DFT results

According to r2SCAN+rVV10, the (110) Zr$_2$Co$_3$Si$_4$ surface (Cmce) (t$_{film}$ = 4.8 Å) (remark: doubtful: it includes the strain energy of another functional's geometry) has a surface energy γ of 2.56 J m-2.
According to optB86b-vdW, the (001) surface of RuAl2 (Fddd) (11.0 Å film) (remark: doubtful: it includes the strain energy of another functional's geometry) has a surface energy γ of 2.16 J m-2.
According to r²SCAN, the (010) surface of Zr2Ti3Si4 (P21/c) (10.2 Å film) has a surface energy γ of 2.48 J m-2.
According to PBEsol, the (11$\bar{2}$0) ilmenite-type CaSnO$_3$ surface (t$_{film}$ = 11.0 Å) has a surface energy γ of 1.20 J m-2.
At the r²SCAN level, the (110) Ti$_3$GeC surface (Cmcm) (t$_{film}$ = 9.1 Å) shows a surface energy γ of 2.58 J m-2.
At the r²SCAN level, the (100) ScNbO$_4$ surface (C2/m) (t$_{film}$ = 12.3 Å) shows a surface energy γ of 1.10 J m-2.
At the PET-OMat-S (machine-learned potential) level, the (010) MgPb$_2$SSe$_2$ surface (Imm2) (t$_{film}$ = 5.9 Å) shows a surface energy γ of 0.07 J m-2.
According to HSE06, the (001) Zr$_3$Ti$_2$N$_5$ surface (I4/mmm) (t$_{film}$ = 11.1 Å) (remark: doubtful: it includes the strain energy of another functional's geometry) has a surface energy γ of 1.21 J m-2.
At the CHGNet 0.3.0+D3(BJ) (machine-learned potential) level, the (001) CuZrF$_6$ surface (C2/m) (t$_{film}$ = 8.3 Å) shows a surface energy γ of 0.26 J m-2.
According to PBEsol, the (100) surface of BaCuBiAs (P4/nmm) (6.5 Å film) has a surface energy γ of 0.71 J m-2.
According to EAM (force field), the (100) Ag$_5$Cu$_3$ surface (I4mm) (t$_{film}$ = 5.9 Å) has a surface energy γ of 1.01 J m-2.
At the PBEsol level, the (010) CoPt$_3$Ni$_2$ surface (C2/m) (t$_{film}$ = 8.0 Å) shows a surface energy γ of 2.47 J m-2.